DFT results

Q: What does r2SCAN+rVV10 give for the reaction O-H* + RuO4 → O-RuO3(OH)* at a full inhibitor layer of methanesulfonic acid (bound by MeSO3H + OH* → CH3SO3* + H2O; 3.4 per nm²) on amorphous SiO₂ surface bearing 4.1 OH groups per nm² (1.45 nm² cell) (remark: one patch of a glass that a learned potential made; the slab has a lower form)?
A: The shorter of the two reacting H-O distances at the TS is 1.05 Å, the longer forming-or-breaking H-O distance at the TS is 1.45 Å and the TS bond length of the reacting Ru–O pair is 2.43 Å.